First-principles data

With GGA-PBEsol, we obtain for Mn3N [P-6m2, hexagonal] a volume of 9 Å³ per atom.
Calculations on Ti3NbS8 [P-3m1, trigonal] with PET-MAD-S 1.6 (machine-learned potential) (remark: doubtful: it includes the strain energy of another functional's geometry) yield a formation energy of -1.5 eV per atom.
Calculations on an As-for-Ge substitution (AsGe) (site 2 of 2) in SnGe2Si5 [Pmm2, orthorhombic] (site fraction 1/8) with LDA (remark: doubtful: it includes the strain energy of another functional's geometry) yield a substitution energy of 0.4 eV.
Calculations on Cu substituting for Rh in BaRhB [P4/nmm] (1 in 8) with HSE yield a density of states within about 0.4 eV of the Fermi level of 0.515 states/eV per atom.
Calculations on a (101)-oriented Ti5Te4 surface [I4/m, tetragonal] (film thickness 10.3 Å) with HSE yield a density of states within about 0.2 eV of the Fermi level of 0.468 states/eV per atom.
Calculations on a Ru-for-Fe substitution (RuFe) in Ti2FeIr [P4/mmm, tetragonal] (site fraction 1/8) with GGA-PBEsol yield a lattice constant a of 2.990 Å, a lattice constant c of 6.126 Å, a mean distance from the doped site to its 8 nearest neighbours of 2.589 Å and a change in volume per atom of 0.780 %.
With MS-PBEl, we obtain for Pt12SiGe3 [Cm, monoclinic] (remark: doubtful: it includes the strain energy of another functional's geometry) an energy of mixing from Pt3Si and Pt3Ge in the C2/m structure of 2.881 meV/atom.
With HSE, we obtain for a Se-for-Te substitution (SeTe) in Zr6AlTe2 [P31m, trigonal] (site fraction 1/6) a substitution energy of -0.4 eV.
Calculations on a (110) film of CaScAu4 (about 10 Å thick, with Cu for the outermost Au) with HSE yield a calculated band gap of 0.0 eV.
Calculations on FrRuF6 [R-3m, rhombohedral] with r²SCAN yield a net magnetic moment of 0.4 μB per atom.
With HSE, we obtain for Sn substituting for Ga (4-fold site) in Ga2Al4N3P3 [P3m1] (1 in 8) a calculated gap between filled and empty levels of 0.000 eV and a calculated widest gap near the Fermi level of 0.218 eV.
With HSEsol, we obtain for a (10-10)-oriented SrPt2CuSi2 surface [P-3m1, trigonal] (film thickness 14.4 Å) a work function of 4.4 eV.
Calculations on a (10-10)-oriented film of TiCr2 (roughly 8 Å in thickness, outermost Cr sites occupied by Fe) with r²SCAN (remark: doubtful) yield a work function of 4.0 eV.
Calculations on a Cu-for-Ge substitution (CuGe) (next to 4 Ge, 1 Nb, 5 Si and 4 Ti) in Ti3NbGe5Si3 [P2, monoclinic] (site fraction 1/15) with optB86b-vdW (remark: doubtful: it includes the strain energy of another functional's geometry) yield a substitution energy of 0.8 eV.
Calculations on a (10-10)-oriented Ti4Ru surface [R-3m, rhombohedral] (film thickness 8.9 Å) with r²SCAN yield a density of states within about 0.2 eV of the Fermi level of 1.083 states/eV per atom.
Calculations on a (100)-oriented In3Al2P4As surface [C2, monoclinic] (film thickness 13.6 Å) with r²SCAN yield a surface energy of 1.5 J/m².